Computed values

Within r2SCAN+U, BaCuFeCmO5 [No. 99] is found to have a volume per atom of 13.3 Å^3/atom.
Within r²SCAN, YScGa3 [No. 63] is found to have an Im ε_inter at ħω = 0.5 eV of 28, an Im ε_inter at ħω = 0.75 eV of 36, an Im ε_inter at ħω = 1 eV of 33, an Im ε_inter at ħω = 1.25 eV of 23, an Im ε_inter at ħω = 1.5 eV of 24 and an Im ε_inter at ħω = 2 eV of 16.
Within r²SCAN, BaNiSn [No. 62] is found to have an electric field gradient Vzz at Ba of -6.99 ×10²¹ V/m², a quadrupole asymmetry parameter for barium of 0.10, a Ba quadrupolar coupling constant CQ (absolute value) of 39.9 MHz, a Ba NQR frequency ν_NQR (highest line) of 20.0 MHz, an electric field gradient Vzz at Ni of -2.75 ×10²¹ V/m² and a quadrupole asymmetry parameter for nickel of 0.90.
Within r²SCAN, Rh2Se3 [No. 167] is found to have a resistivity–mean free path product along the worst axis of 584 ×10⁻¹⁶ Ω m².
CrTaSe5 [P21/m] was studied in r2SCAN+rVV10, where its partial DOS of Cr 3d states at EF per eV and Cr atom equals 0.18, its partial DOS of Ta 5d states at EF per eV and Ta atom equals 0.35 and its partial DOS of Se 4p states at EF per eV and Se atom equals 0.14.
Within r2SCAN shifted to the HSE06 gap+SOC, Tl6I5Br [No. 12] is found to have a long-wavelength limit of the optical refractive index n∞ of 2.45, an optical permittivity ε_opt of 6.00, a refractive index at a wavelength of 589 nm of 2.76, a long-wavelength refractive-index anisotropy of 0.011, a birefringence at 589 nm of 0.017 and an energy at which direct absorption first reaches 1 per micrometre of 2.34 eV.
Sc2Pt2Al [No. 15] was studied in r²SCAN, where its plasma energy ħω_p equals 3.09 eV, its root mean square (RMS) electron velocity on the Fermi surface equals 3.48 ×10⁵ m/s, its interconnect figure of merit ρλ equals 19.4 ×10⁻¹⁶ Ω m², its ωp,min equals 2.20 eV, its highest plasma frequency ωp in any direction equals 3.82 eV and its figure of merit ρλ along the optimal transport axis equals 13.3 ×10⁻¹⁶ Ω m².
Within r2SCAN+rVV10, C6H6CuN2O4 [No. 15] is found to have a second-order elastic constant C46 of -4.9 GPa.